Computed values

r2SCAN + SOC predicts that Fe4Co8AlSi3 (iron cobalt aluminum silicide) (space group R-3m) has an orbital moment μ_L of Al for spins parallel to the c axis of -0.002 Bohr magnetons and an Al orbital moment for magnetization along the a axis of -0.002 Bohr magnetons. r²SCAN gives Cs2PbHgO4 (cesium lead mercury oxide) (space group C2) a V_zz(Hg) of -53.6 ×10²¹ V/m², an electric field gradient asymmetry η at the mercury nucleus of 0.01, a magnitude of the Hg quadrupole coupling constant of 502 MHz and a max. NQR freq. (Hg) of 251 MHz. r2SCAN + SOC predicts that LuMn2Ge2 (lutetium manganese germanide) (space group I4/mmm) has an orbital contribution to the Lu magnetic moment with spins oriented along [0 −0.94 1] of -0.004 Bohr magnetons, an orbital contribution to the Mn magnetic moment with spins oriented along [0 −0.94 1] of 0.012 Bohr magnetons and a Mn orbital moment for magnetization along the a axis of 0.014 Bohr magnetons. r²SCAN gives recoil-free γ-ray resonance absorption by gold-197 in Au2GaBi intermetallic (space group Pmmn) a quadrupole splitting ΔE_Q of Au of -1.93 mm/s, a V_zz(Au) of -18.1 ×10²¹ V/m² and an electric field gradient asymmetry η at the gold nucleus of 0.19. an optimally tuned hybrid with spin-orbit coupling gives tetragonal CsAuCl3 perovskite (space group I4/mmm) (on the r2SCAN+rVV10 structure) a computed smallest direct gap of 1.20 eV. r2SCAN+rVV10 gives SnCdAg2SeS3 (space group Cm) an rms displacement of Sn along the a axis at 298 K of 0.121 Å, a u_rms(Sn) along b at 298 K of 0.118 Å, a Sn c-axis RMS displacement at 298 K of 0.122 Å, an rms displacement of Se along the a axis at 298 K of 0.131 Å, a u_rms(Se) along b at 298 K of 0.213 Å and a Se c-axis RMS displacement at 298 K of 0.146 Å. HSE06 + SOC gives InSb0.3125P0.6875/GaSb, pseudomorphic on GaSb(110) a conduction band offset of GaSb with respect to InSb0.3125P0.6875 of 0.529 eV and a computed band gap E_g of InSb0.3125P0.6875 of 0.545 eV. r²SCAN gives Ca5Pd2Au2 intermetallic (space group Cmce) a V_zz(Au) of 1.85 ×10²¹ V/m² and an electric field gradient asymmetry η at the gold nucleus of 0.29. r²SCAN predicts that SrCuGe2 (space group Cmcm) (remark: metallic, and in good metals electrons carry most of the heat) has a transverse speed of sound of 2.44 km s⁻¹, a mean sound velocity v_m of 2.71 km s⁻¹, a T_D of 294 K and a lower limit of lattice thermal conductivity of 0.68 W m-1 K-1. r2SCAN+rVV10 shifted to the HSE06 gap gives Rb2LaUSe4 (space group P2/m) a computed offset of the absorption onset above the band gap of 0.03 eV, a lowest photon energy with direct absorption coefficient α_dir ≥ 10 μm⁻¹ of 3.79 eV, a direct optical absorption coefficient α at λ = 589 nm of 5.8 per μm and a maximum theoretical PV efficiency for a 0.5-micrometer-thick absorber (direct absorption only) of 31.8 %. r2SCAN with HSE06 band edges gives Hf on Al's site in YAG (Y3Al5O12) (space group Ia-3d) (site 16a at 0 0 0, in the growth that favours it most) an E_form (E_F at midgap) of -1.10 eV. r²SCAN predicts that recoil-free γ-ray resonance absorption by iridium-193 in WIr intermetallic (space group P4/mmm) has a quadrupole splitting ΔE_Q of Ir of -0.82 mm/s, a V_zz(Ir) of -5.33 ×10²¹ V/m² and an electric field gradient asymmetry η at the iridium nucleus of 0.00. r²SCAN predicts that the 193Ir Mössbauer spectrum of Ba6IrCu2 (space group Pnnm) has a quadrupole splitting ΔE_Q of Ir of 0.34 mm/s, a V_zz(Ir) of 2.07 ×10²¹ V/m² and an electric field gradient asymmetry η at the iridium nucleus of 0.61. r2SCAN + SOC predicts that orthorhombic perovskite CrLaO3 has a Cr orbital moment for magnetization along the a axis of -0.022 Bohr magnetons. r2SCAN+rVV10 predicts that recoil-free γ-ray resonance absorption by iridium-193 in Sr2FeIr intermetallic (space group R3m) has a quadrupole splitting ΔE_Q of Ir of -1.21 mm/s, a V_zz(Ir) of -7.26 ×10²¹ V/m² and an electric field gradient asymmetry η at the iridium nucleus of 0.72. r²SCAN gives Rh2Pt2Zn intermetallic (space group C2/m) a V_zz(Pt) of 2.12 ×10²¹ V/m² and an electric field gradient asymmetry η at the platinum nucleus of 0.34. r2SCAN with HSE06 band edges gives a Mn-on-Sn substitution in Sn2OCN2 (space group Pccn) a charge-state transition level (0/+) referenced to the VBM of 0.22 eV and a charge-state transition level (0/+) under the CBM of 1.77 eV. r²SCAN predicts that recoil-free γ-ray resonance absorption by iridium-193 in Zr2IrAl8 intermetallic (space group P4/mmm) has a quadrupole splitting ΔE_Q of Ir of 1.92 mm/s, a V_zz(Ir) of 12.5 ×10²¹ V/m² and an electric field gradient asymmetry η at the iridium nucleus of 0.00. r2SCAN with HSE06 band edges gives Al on C's site in CaC2 (space group I4/mmm) (in the growth that favours it most) (remark: further charges may be stable) an E_form (E_F at midgap) of -1.07 eV. r2SCAN with HSE06 band edges gives a Mn-on-Cu substitution in Cu2GaAlSe4 (copper gallium aluminum selenide) (space group I-42m) (at the defect's most favorable μ limit) (remark: further charges may be stable) an E_form (E_F at midgap) of 0.47 eV. HSE06 + SOC predicts that holes in ilmenite NaBiO3 (space group R-3) (remark: The holes are so heavy that they may hop rather than move in bands, which the calculation assumes) has a Seebeck coefficient S at T = 900 K and doping concentration 1e+18 cm⁻³ of 933 uV/K, a Seebeck coefficient S at T = 900 K and doping concentration 1e+19 cm⁻³ of 735 uV/K, a Seebeck coefficient S at T = 900 K and doping concentration 1e+20 cm⁻³ of 537 uV/K and a Seebeck coefficient S at T = 900 K and doping concentration 1e+21 cm⁻³ of 338 uV/K. r2SCAN + SOC predicts that Rb3RuO3 (space group Cmcm) has a magnetocrystalline anisotropy constant of 0.0050 MJ/m³ and a magnetocrystalline anisotropy (MCA) of 0.0049 meV per magnetic atom. r2SCAN + SOC gives D023 Al3Hf (remark: The undoped crystal's own electrons and holes change the coefficient by 10 μV/K or more up to 10²¹ per cm³ at 300 K, up to 10²¹ at 600 K and up to 10²¹ at 900 K, and the second set's often at heavier doping and lower temperature too. Those values, of which some even have their sign reversed, hang on the overlap, and on giving electrons and holes the same relaxation time) a Seebeck coefficient S_a of the undoped material at room temperature of 2 uV/K, a Seebeck coefficient S_a of the undoped material at 600 K of 2 uV/K and a Seebeck coefficient S_a of the undoped material at 900 K of 0 uV/K. r2SCAN with hybrid band edges predicts that the 4H-SiC–amorphous Al0.5Ca0.5O0.76N0.33 interface (remark: a learned potential made the glass; this method failed a lab check: barrier for electrons) has a conduction-edge offset (Al0.5Ca0.5O0.76N0.33 relative to 4H-SiC) of 0.037 eV. r2SCAN+rVV10 gives MgHg2Se2S (space group Cmc21) a Mg root mean square displacement (1D RMSD) at 298 K of 0.135 Å, a Hg root mean square displacement (1D RMSD) at 298 K of 0.198 Å, a Se root mean square displacement (1D RMSD) at 298 K of 0.147 Å and a S root mean square displacement (1D RMSD) at 298 K of 0.131 Å. r2SCAN + SOC gives Y2Ru3Ga4 intermetallic (space group Fmmm) an orbital moment μ_L of Y for spins parallel to the c axis of -0.005 Bohr magnetons, an orbital moment μ_L of Ga for spins parallel to the c axis of -0.002 Bohr magnetons, an orbital moment μ_L of Y for b-axis magnetisation of -0.008 Bohr magnetons and an orbital moment μ_L of Ga for b-axis magnetisation of -0.003 Bohr magnetons. r²SCAN gives the 197Au Mössbauer spectrum of Pt3Cu4Au2 (space group C2/m) a quadrupole splitting ΔE_Q of Au of 1.43 mm/s, a V_zz(Au) of 13.4 ×10²¹ V/m² and an electric field gradient asymmetry η at the gold nucleus of 0.11. r2SCAN+rVV10 shifted to the HSE06 gap predicts that AuAgH2F8 (space group C2/m) has a real part of the complex refractive index at 589 nm of 3.02. r2SCAN+rVV10 predicts that recoil-free γ-ray resonance absorption by iridium-193 in Sr2IrN (strontium iridium nitride) (space group P4/mmm) has a quadrupole splitting ΔE_Q of Ir of -8.76 mm/s, a V_zz(Ir) of -56.8 ×10²¹ V/m² and an electric field gradient asymmetry η at the iridium nucleus of 0.00. r²SCAN predicts that CrMnAl2 intermetallic (space group P4mm) has a magnetic ordering temperature in the mean-field approximation of 783 K and a Curie–Weiss temperature of -1690 K. r2SCAN + SOC gives MnCu6Al intermetallic (space group P-6m2) an orbital moment μ_L of Mn for b-axis magnetisation of 0.011 Bohr magnetons and an orbital moment μ_L of Mn for spins parallel to the c axis of 0.011 Bohr magnetons. r²SCAN predicts that HoFeC2 (holmium iron carbide) (space group Amm2) (remark: With all its spins parallel, the crystal lies 12 meV per spin above this order in r2SCAN, which is far less than in the model. So its spins don't follow the model, and none of these values can be relied on) has a paramagnetic Curie temperature θ_p with 4f moments omitted of 54 K.